First-principles data

formation of the BHBr⁺/H⁻ ion pair in electron collisions with free BH2Br molecules by PBE0-D3(BJ)//ωB97X-D3(BJ) (remark: not checked against measurements) -> thermodynamic threshold (T = 0 K) 11.27 eV
bare Cu(100), ordered monolayer of the carboxylic acid C13H26O2 (R-COOH → RCOO* + ½ H2, R = dodecyl) by BEEF-vdW on rev-vdW-DF2 geometries (remark: not checked against measurements; a small difference, which magnifies errors) -> energy change per molecule added on taking the packing density from 3.94 to 4.51 per nm² (negative if energy is released) -3.0 eV, energy change per molecule added on taking the packing density from 4.51 to 5.26 per nm² (negative if energy is released) 0.2 eV
pre-reaction adduct of MoOF4 with the OSiH2OSiH2OSiH2OSiH2 ring en route to MoO(OSiH2OSiH2OSiH2OSiH2F)F3 in the gas phase, singlet; second reactant: a molecular model of a siloxane ring of four Si; surface modeled: silica by ωB97M-V//ωB97X-D3(BJ) (remark: not checked against measurements) -> enthalpy at 298 K with respect to the infinitely separated reactants -57.3 kJ/mol
Mo(110) at a terrace loading of 0.9 O/nm², etch step *MoO + *O → MoO2(g) (the Mo is an adatom, and takes O from the terrace), 1.12 nm^2 surface supercell by r²SCAN+rVV10 (remark: not checked against measurements) -> reaction energy to the adsorbed product in its most stable configuration found 0.00 eV
H3PO4-mediated Ti–O bond scission in the TiO2 model cluster TiF3-OTi(OH)3 in water, 1 M etchant, 3 more waters treated explicitly, bond from the metal to the incoming group forms first by PBE0-D3(BJ)/SMD//B3LYP-D4 (remark: this method missed its lab check; the change with temperature is unreliable; the metal has fewer neighbors than in many solids, so may react far more easily than its film; the metal may hold too few waters; ωB97M-V's barriers on metals are below measured ones; forms with a further bridge, which can be much lower, were left out) -> common logarithm of the transition-state theory (TST) rate per bond per second in 1 molar etchant at 80 °C 6.3, common logarithm of the transition-state theory (TST) rate per bond per second in 1 molar etchant at 160 °C 7.6
amorphous InGaZnO4 of low density (5.24 g/cm³), O atom (bonded to 3 In; 3.45 Å from the defect) at an O vacancy holding one H (charge -1; as H on metal; the missing O was bonded to 1 In and 2 Zn; nearest metals Zn at 1.9 Å, In at 2.4 Å, Zn at 2.8 Å, Ga at 3.2 Å and Ga at 3.4 Å) by r²SCAN (remark: such values missed their lab check; a learned potential made the glass; metals trap two of the electrons, and in HSE06 such forms are almost never as stable as charge +1) -> ¹⁷O quadrupole coupling C_Q (eQV_zz/h) 4.86 MHz, EFG asymmetry parameter η 0.41
Si(OEt)4 adsorbed on bare monoclinic HfO2(-111), molecular adsorption, coverage 0.76 nm⁻² by RPBE-D3//r²SCAN+rVV10 (remark: not checked against measurements) -> adsorbate binding energy Eb (more negative = stronger binding) -2.52 eV
amorphous InGaZnO_x (In/Ga/Zn molar ratio 10/1/1), H atom (neighbours In at 1.80 Å (which has 4 O), In at 1.99 Å (5 O); nearest O at 2.45 and 2.56 Å) at an O vacancy holding one H (charge -1; as H on metal; the missing O was bonded to 4 In; nearest metals In at 2.2 Å, In at 2.4 Å, In at 2.5 Å, In at 2.6 Å and In at 2.6 Å) by LAK on r²SCAN geometries (remark: such values missed their lab check, which had only other elements; a learned potential made the glass; it may ionize in a larger cell; metals trap two of the electrons, and in HSE06 such forms are almost never as stable as charge +1) -> ²H C_Q 0.065 MHz, EFG asymmetry parameter η 0.28